Computed values

Q: What does r2SCAN meta-GGA give for Pd6Ga2As [P-62m]?
A: The Fermi-level density of states is 0.35 per eV per atom.

Q: What does r2SCAN meta-GGA give for CaAuGa [P-6m2]?
A: The Fermi-level density of states is 0.42 per eV per atom.

Q: What does r2SCAN meta-GGA give for Y2PdSn2 [C2/m]?
A: The Fermi-level density of states is 0.55 per eV per atom.

Task: estimate the r2SCAN meta-GGA result for ZrNi2Ga3 [P6/mmm].
Answer: Fermi-level density of states 0.36 per eV per atom

Q: What does r2SCAN meta-GGA give for Pd12Ag3Al [P4/mmm]?
A: The Fermi-level density of states is 1.02 per eV per atom.

Q: What does r2SCAN meta-GGA give for CoNiP2 [Pmc2_1]?
A: The Fermi-level density of states is 0.47 per eV per atom.

Task: estimate the r2SCAN meta-GGA result for Fr2TaPo3O12 [R-3m].
Answer: Fermi-level density of states 0.18 per eV per atom

Task: estimate the r2SCAN meta-GGA result for Ce2IrPdGe4 [Amm2].
Answer: Fermi-level density of states 0.62 per eV per atom